Calculated properties

Rb<sub>2</sub>TeO<sub>3</sub> (space group P321); HSE06; calculated band gap 4.7 eV
B<sub>5</sub>N<sub>4</sub>As (space group I-4), same cell size and shape as B<sub>5</sub>N<sub>4</sub>P; HSE06; calculated band gap 4.2 eV
BeCd<sub>2</sub>S<sub>2</sub>Te (space group I-4m2); HSE06; calculated band gap 1.4 eV
SnCl<sub>2</sub> (space group C2/m), ε<sub>biax</sub> = +2.4% in the (100) plane; rVV10; calculated band gap 1.9 eV [experiment: unstrained SnCl2 (Pnma): band gap = 3.9 eV]
PtNa<sub>2</sub>Se<sub>2</sub> (space group Cmc2<sub>1</sub>), +2.4% strain along the [010] axis, no transverse cell relaxation; GW (G₀W₀@r2SCAN); calculated band gap 2.1 eV
ordered Mg<sub>0.75</sub>Cd<sub>0.25</sub>O (space group P3m1); PBEsol; calculated band gap 1.1 eV
InSbTeO<sub>6</sub> (space group P312); HSE06 (remark: doubtful: two programs disagree under PBEsol); calculated band gap 2.1 eV
ScGaAlN3 (space group I4mm); HSE06; calculated band gap 2.0 eV